DFT results

When N substituting for one Al atom in the outermost atomic layer of Al-terminated RuAl(100) (N relaxes off the site) is calculated with BEEF-vdW on rescaled rev-vdW-DF2 geometries (remark: the same calculation in rev-vdW-DF2 missed its lab check on pure metals), the substitution energy of N for Al (N referenced to gas-phase NH3 minus 3/2 H2, Al to solid Al) is 2.87 eV and the ΔE_seg (this site minus the equivalent site at 5.8 Å depth) is -1.98 eV.